crystal & symmetry & expt. & method & ΔH$_{f}$ [eV/atom] \\
\hline
monoclinic NiWO$_{4}$ & - & formation enthalpy -270.9 kcal/mol, or -1.958 eV/atom (298 K) & HSE & -1.96 \\
Dy3Cu4Sn4 & Immm & - & r²SCAN & -0.57 \\